{"compound": "HfZrSi2O8", "space_group": "I-4m2", "system": "-2.4% uniaxial strain along [100]", "method": "PET-MAD-S 1.6 (machine-learned potential)", "E(ε) − E(0) [meV/atom]": 7.758, "uniaxial stress (tension positive) [GPa]": -9.749}
{"compound": "Al3 In1 P4", "space_group": "#215", "system": "(001) plane strained biaxially by +0.5%", "method": "GFN1-xTB (tight binding)", "E(ε) − E(0) [meV/atom]": 0.317, "average in-plane stress (σ_xx + σ_yy)/2 (tensile > 0) [GPa]": 0.445}
{"compound": "hexagonal FeSe", "space_group": "P63/mmc", "system": "-1.5% biaxial strain in the (0001) plane", "method": "PET-OMat-S (machine-learned potential)", "E(ε) − E(0) [meV/atom]": 2.882, "average in-plane stress (σ_xx + σ_yy)/2 (tensile > 0) [GPa]": -1.397}
{"compound": "Al2 As1 P1", "space_group": "#160", "system": "(0001) plane strained biaxially by -1%", "method": "GGA-PBEsol", "E(ε) − E(0) [meV/atom]": 2.436, "average in-plane stress (σ_xx + σ_yy)/2 (tensile > 0) [GPa]": -1.775}
{"compound": "ScAlO3 (scandium orthoaluminate)", "space_group": "#12", "system": "(001) plane strained biaxially by +0.8%", "method": "rigid-ion Morse (force field)", "E(ε) − E(0) [meV/atom]": 1.536, "average in-plane stress (σ_xx + σ_yy)/2 (tensile > 0) [GPa]": 2.804}
{"compound": "Mg3Zn2O5", "space_group": "R-3m", "system": "+1.12% shear strain between [1-100] and [11-20]", "method": "vdW-DF2", "E(ε) − E(0) [meV/atom]": 0.330, "shear stress τ [GPa]": 0.966}
{"compound": "Cd1 O4 Pb3", "system": "atomically thin sheet, +1.6% in-plane biaxial strain", "method": "rev-vdW-DF2", "E(ε) − E(0) [meV/atom]": 2.758, "average in-plane stress (tensile positive) [N/m]": 1.500}
{"compound": "SiCO4", "space_group": "P21", "system": "+2.4% biaxial strain in the (010) plane", "method": "PET-MAD-S 1.6 (machine-learned potential)", "E(ε) − E(0) [meV/atom]": 6.483, "average in-plane stress (σ_xx + σ_yy)/2 (tensile > 0) [GPa]": 3.952}
{"compound": "Pb1 Se1 Sn1 Te1", "space_group": "#123", "system": "uniaxial [001] strain of -1.5%", "method": "GGA-PBE", "E(ε) − E(0) [meV/atom]": 2.711, "uniaxial stress (tension positive) [GPa]": -1.846}
{"compound": "Hg1 Se2 Zn1", "space_group": "#156", "system": "uniaxial [0001] strain of +2%", "method": "Stillinger-Weber (force field)", "E(ε) − E(0) [meV/atom]": 2.047, "uniaxial stress (tension positive) [GPa]": 1.327}
{"compound": "TiTaCu6", "space_group": "Pmm2", "system": "+2.4% shear strain between [100] and [001]", "method": "EAM (force field)", "remark": "doubtful: it relaxed to a cell whose proportions differ from the given one's by over 8%", "E(ε) − E(0) [meV/atom]": 0.674, "shear stress τ [GPa]": 0.696}
{"compound": "tetragonal strontium zirconium trioxide", "system": "uniaxial [001] strain of -0.8%", "method": "rigid-ion Morse (force field)", "E(ε) − E(0) [meV/atom]": 1.069, "uniaxial stress (tension positive) [GPa]": -3.098}
{"compound": "Ag2PbO2", "space_group": "C2/c", "system": "+1.5% biaxial strain in the (001) plane", "method": "GGA-PBE", "E(ε) − E(0) [meV/atom]": 0.806, "average in-plane stress (σ_xx + σ_yy)/2 (tensile > 0) [GPa]": 0.597}
{"compound": "RhCo2", "space_group": "C2/m", "system": "-3% uniaxial strain along [010]", "method": "GGA-PBEsol", "remark": "doubtful", "E(ε) − E(0) [meV/atom]": 11.70}
{"compound": "Mo2 W3", "space_group": "#69", "system": "(001) plane strained biaxially by -3%", "method": "PET-MAD-S 1.6 (machine-learned potential)", "E(ε) − E(0) [meV/atom]": 38.40, "average in-plane stress (σ_xx + σ_yy)/2 (tensile > 0) [GPa]": -13.37}
{"compound": "tellurium-I", "system": "(11-20) plane strained biaxially by +0.75%", "method": "DFT-LDA", "E(ε) − E(0) [meV/atom]": 0.969, "average in-plane stress (σ_xx + σ_yy)/2 (tensile > 0) [GPa]": 0.634}
{"compound": "Mg2 O3 Zn1", "space_group": "#156", "system": "(0001) plane strained biaxially by -0.8%", "method": "PET-OMat-S (machine-learned potential)", "E(ε) − E(0) [meV/atom]": 0.942, "average in-plane stress (σ_xx + σ_yy)/2 (tensile > 0) [GPa]": -1.574}
{"compound": "Hg5Zn3S7Se", "space_group": "P3m1", "system": "-1% biaxial strain in the (11-20) plane", "method": "GGA-PBE", "E(ε) − E(0) [meV/atom]": 1.315, "average in-plane stress (σ_xx + σ_yy)/2 (tensile > 0) [GPa]": -0.812}
{"compound": "monoclinic LiYO2", "space_group": "P21/c", "system": "-2.4% uniaxial strain along [010]", "method": "GGA-PBEsol", "E(ε) − E(0) [meV/atom]": 3.145, "uniaxial stress (tension positive) [GPa]": -3.212}
{"compound": "rhombohedral tetraaluminium tricarbide", "system": "(0001) plane strained biaxially by -1.5%", "method": "SCAN", "E(ε) − E(0) [meV/atom]": 7.833, "average in-plane stress (σ_xx + σ_yy)/2 (tensile > 0) [GPa]": -7.364}
{"compound": "Mg6CdZnO8", "space_group": "C2/m", "system": "+2.25% uniaxial strain along [100], other dimensions held", "method": "MACE-MPA-0 (machine-learned potential)", "E(ε) − E(0) [meV/atom]": 4.571, "uniaxial stress (tension positive) [GPa]": 6.300}
{"compound": "Mg2 O5 Zn3", "space_group": "#44", "system": "(010) plane strained biaxially by +0.5%", "method": "rigid-ion Morse (force field)", "E(ε) − E(0) [meV/atom]": 0.385, "average in-plane stress (σ_xx + σ_yy)/2 (tensile > 0) [GPa]": 1.046}
{"compound": "PbFCl-type BaFBr", "system": "uniaxial [110] strain of +2.4%", "method": "PET-OMat-S (machine-learned potential)", "E(ε) − E(0) [meV/atom]": 1.932, "uniaxial stress (tension positive) [GPa]": 0.970}
{"compound": "Nd2 O2 Sb1", "space_group": "#139", "system": "(110) plane strained biaxially by -2%", "method": "PET-OMat-S (machine-learned potential)", "E(ε) − E(0) [meV/atom]": 7.812, "average in-plane stress (σ_xx + σ_yy)/2 (tensile > 0) [GPa]": -2.916}